rev-vdW-DF2 gives a 2D sheet of ordered GeSe0.5Te0.5 (in-plane uniaxial ε = +1%, ⊥ shortest lattice translation) an electron affinity of 3.9 eV.
LDA predicts that a sheet of BiSb3Se6 has an electron affinity of 5.2 eV.
HSE06@PBE gives a sheet of HfSeO (+1% biaxial strain in its plane) (remark: doubtful) an electron affinity of 1.9 eV.
PBEsol predicts that a 2D sheet of tungsten sulfide selenide (WSeS) (remark: doubtful) has an electron affinity of 3.6 eV.
PBE gives a 2D sheet of ZrTiSn2S8 (biaxial strain ε∥ = +0.75%) an electron affinity of 6.1 eV.
PBE+D2 gives a sheet of MnI2 (on the lattice of MgI2) an electron affinity of 4.2 eV.
HSE06 gives a 2D sheet of Zr2PtSe6 (lattice parameters set to HfZr2Se6 values) an electron affinity of 4.5 eV.
LAK predicts that a sheet of SnSe2 has an electron affinity of 5.1 eV.
PBEsol gives a sheet of WTe2 (+0.8% uniaxial strain in its plane, at right angles to a shortest lattice vector) an electron affinity of 3.6 eV.
LAK predicts that a sheet of Pt3SSe5 (remark: doubtful) has an electron affinity of 4.5 eV.
PBE gives a 2D sheet of GeBiSbS4 (biaxial strain ε∥ = +2%) (remark: doubtful) an electron affinity of 5.3 eV.
r2SCAN gives a 2D sheet of ZrSSe (remark: doubtful) an electron affinity of 5.2 eV.
PBE+D3(BJ) gives a sheet of PbAsSe an electron affinity of 4.8 eV.
HSE06@PBE gives a sheet of Sb4Se3Te3 (+0.75% uniaxial strain along a shortest lattice vector) an electron affinity of 4.5 eV.
PBE gives a 2D sheet of vanadium(IV) selenide (VSe2) an electron affinity of 5.3 eV.
HSE06@PBE predicts that a 2D sheet of Sn2PtS4Se2 (biaxial strain ε∥ = -1.6%) has an electron affinity of 4.6 eV.
PBE predicts that a 2D sheet of GeBiSbTe4 (remark: doubtful) has an electron affinity of 4.7 eV.
r2SCAN+rVV10 gives a 2D sheet of ordered Sn0.5Ge0.5Se (biaxial strain ε∥ = +3%) an electron affinity of 3.9 eV.
HSE06@PBE predicts that a 2D sheet of Bi3SbTe6 (biaxial strain ε∥ = +3.2%) has an electron affinity of 4.7 eV.
r2SCAN+rVV10 gives a 2D sheet of ordered W0.5Mo0.5Se2 an electron affinity of 3.9 eV.
HSEsol gives a 2D sheet of TiSnS4 (lattice parameters set to ZrSnS4 values) an electron affinity of 6.3 eV.
HSE06 predicts that a 2D sheet of molybdenum(IV) sulfide (MoS2) (lattice parameters set to MoSe2 values) has an electron affinity of 4.8 eV.
PBE gives a 2D sheet of ordered In0.5Ga0.5Se (remark: doubtful) an electron affinity of 4.6 eV.
PBEsol gives a 2D sheet of ordered MoS0.5Se1.5 (uniaxial ε = -1.5% along the shortest lattice translation) (remark: doubtful) an electron affinity of 3.7 eV.